With hybrid DFT (HSE06), we obtain for Mg-doped wurtzite ZnS with Mg on 25% of cation sites (unstressed single-domain crystal, disorder represented by a single Zn36Mg12S48 quasirandom cell) (remark: not checked against measurements) a piezoelectric strain coefficient d33 of 3.6 pm/V, a piezoelectric strain coefficient d31 of -2.0 pm/V, a piezoelectric strain coefficient d15 of -5.0 pm/V and a film piezoelectric modulus d33,f under substrate clamping, along c of 2.26 pm/V.
With r2SCAN+rVV10, we obtain for Hf0.5Zr0.5O2 in the polar orthorhombic Pca2_1 structure with Gd replacing 6.25% and Ge replacing 3.12% of the cations, charge-balanced by vacancies on 1.56% of the O sites (zero external stress, one Zr15Hf14Gd2GeO63 SQS supercell, one domain, index 1 for the long axis and 3 for the polar axis, pointing along P relative to fluorite) (remark: not checked against measurements; functionals disagree widely) a piezoelectric strain coefficient d33 of -1.6 pm/V and a film piezoelectric modulus d33,f under substrate clamping, along c of -2.96 pm/V.
Calculations on wurtzite ZnO with Na on 8.33% of the cation sites and B on 8.33% of the cation sites (stress-free, one quasi-random Zn40Na4B4O48 cell, single domain) with hybrid DFT (HSE06) (remark: the same calculation in r2SCAN+rVV10 missed its lab check) yield a piezoelectric strain coefficient d33 of 13.8 pm/V, a piezoelectric strain coefficient d31 of -6.2 pm/V, a piezoelectric strain coefficient d15 of -9.6 pm/V and a film piezoelectric modulus d33,f under substrate clamping, along c of 7.72 pm/V.
Calculations on polar orthorhombic (Pca21) Hf0.75Zr0.25O2 with Ti on 6.25% of the cation sites (stress-free, one quasi-random Hf23Zr7Ti2O64 cell, single domain, axis 1 the long one and 3 along the polarization as counted from fluorite) with DFT-PBEsol (remark: not checked against measurements) yield a piezoelectric strain coefficient d33 of -2.2 pm/V, a piezoelectric strain coefficient d31 of -4.5 pm/V, a piezoelectric strain coefficient d32 of -2.3 pm/V, a piezoelectric strain coefficient d15 of -4.7 pm/V, a piezoelectric strain coefficient d24 of 8.4 pm/V and a film piezoelectric modulus d33,f under substrate clamping, along c of -4.14 pm/V.
Calculations on europium-doped HfO2 in the polar Pca2_1 phase, Eu on 18.8% of cation sites with compensating V_O on 4.69% of O sites (zero external stress, one Hf26Eu6O61 SQS supercell, one domain, index 1 for the long axis and 3 for the polar axis, pointing along P relative to fluorite) with hybrid DFT (HSE06) (remark: not checked against measurements; the polar phase is strongly distorted; a more distorted form of the stress-free polar phase is lower; functionals disagree widely) yield a piezoelectric strain coefficient d33 of -3.8 pm/V and a film piezoelectric modulus d33,f under substrate clamping, along c of -2.74 pm/V.